{"compound": "Ga-Zn-O in the amorphous phase (Ga:Zn at. ratio 5:1)", "system": "O atom (of a hydroxyl; neighbours Ga at 1.92 Å (which has 5 O), Ga at 2.17 Å (5 O); H at 0.970 Å; 0.97 Å from the defect) at interstitial H (charge -1; as a hydroxyl; nearest metals Ga at 2.3 Å, Ga at 2.3 Å, Zn at 3.0 Å, Ga at 3.0 Å and Ga at 3.1 Å)", "method": "r²SCAN ΔSCF", "remark": "a learned potential made the glass; the structure isn't a minimum in HSE06; metals trap two of the electrons; without the cell's charged background, about 0.2 eV higher per unit of positive charge", "core-level O 1s binding-energy shift (relative to its element's mean in the defect-free film) [eV]": -0.12}
{"compound": "clean (10-10) facet of GaN", "system": "ordered monolayer of the thiol C6H5F9S (R-SH → RS* + H*, R = 1H,1H,2H,2H-perfluorohexyl, H* on a surface anion), molecular coverage 2.03 nm⁻², 1 per periodic cell", "method": "rev-vdW-DF2", "remark": "this kind of calculation missed its lab check; such tilts were far too large", "tilt of the tails from the surface normal [degrees]": 76}
{"compound": "Ge(111)-2×2 with adatoms, otherwise clean", "system": "reaction Br* + H* → HBr(g) (recombinative desorption) at an adatom and the nearest rest atom (Ge-Br and Sn-H), surface supercell of 1.66 nm²", "method": "rev-vdW-DF2//r²SCAN+rVV10", "remark": "r2SCAN+rVV10 missed its lab check on barriers", "activation barrier [eV]": 0.77, "reverse barrier (from the adsorbed products) [eV]": 0.10, "overall barrier (largest rise from any state to a later one, desorption included) [eV]": 0.90}
{"compound": "amorphous InGaZnO4 of low density (5.24 g/cm³)", "system": "O atom (bonded to 3 In; 3.30 Å from the defect) at an O vacancy with one H 2.5 Å away (charge -1; as H on metal; the missing O was bonded to 1 In and 2 Zn; the metals nearest to the vacant site are Zn at 1.2 Å, In at 1.9 Å, Zn at 2.8 Å, Ga at 3.1 Å and Ga at 3.4 Å)", "method": "HSE06 on r²SCAN geometries", "remark": "such values missed their lab check; a learned potential made the glass; metals trap two of the electrons, and in HSE06 such forms are almost never as stable as charge +1", "quadrupole coupling C_Q of ¹⁷O [MHz]": 5.35}
{"compound": "decomposition of adsorbed Al(C2H5)3 to adsorbed Al(C2H5)2 and adsorbed C2H5 on Al/Ru-terminated RuAl(110)", "method": "optB88-vdW//rev-vdW-DF2", "remark": "this method puts whole depositions too far uphill", "reaction energy (each species adsorbed separately) [eV]": -0.17}
{"compound": "fluorine-terminated rutile SnO2(110) at 9.3 F nm⁻²", "system": "reaction Sn* + F* + C2H6(g) → Sn(C2H5)* + HF(g) at a top Sn atom (originally bonded to 5 O and 1 F), cell area 1.29 nm²", "method": "HSE06-D3(BJ)//r²SCAN+rVV10", "remark": "not checked against measurements; a state may be metastable; sensitive to the slab's thickness", "reaction energy of the ligand's uptake [eV]": 0.28}
{"compound": "transition state of the gas-phase ligand exchange Sc(MeCp)3 + AlCl3 → Sc(MeCp)2Cl + Al(MeCp)Cl2", "system": "elementary reaction 1 of 2 in the spin-singlet route", "method": "ωB97X-D3(BJ)", "magnitude of the imaginary frequency [cm-1]": 47, "total Hirshfeld charge on the first reactant's atoms [e]": 0.40}
{"compound": "the reactant complex of the gas-phase protolysis Sn(N(CH3)2)4 + CH3OH → Sn(N(CH3)2)3(CH3O) + HN(CH3)2", "system": "singlet", "method": "ωB97M-V//ωB97X-D3(BJ)", "remark": "not checked against measurements", "enthalpy at 298 K relative to the separated reactants [kJ/mol]": -30.9}